[r²SCAN] Si, substitutional iridium impurity, q = -1 (remark: rough, as its electronic state depends on the k-points): on-site force constant of Ir along the softest direction = 17.3 eV/Å², Ir self-force constant in the principal direction of intermediate stiffness = 17.3 eV/Å², largest eigenvalue of the on-site force-constant matrix of Ir = 23.0 eV/Å²
[GGA-PBEsol] ZnInGaO4 (space group R3m, rhombohedral), iridium replacing indium, ordered model, charge q = 0: on-site force constant of Ir along the softest direction = 31.2 eV/Å², Ir self-force constant in the principal direction of intermediate stiffness = 38.1 eV/Å², largest eigenvalue of the on-site force-constant matrix of Ir = 38.1 eV/Å²